First-principles data

We ran DFT-r2SCAN on tetragonal Sr$_{2}$Ag$_{4}$Ga$_{3}$Al in No. 115 and found that its DOS(E$_{F}$) is 0.44 per eV per atom.

We ran DFT-r2SCAN on cubic Nb$_{6}$MoPt in No. 200 and found that its DOS(E$_{F}$) is 1.00 per eV per atom.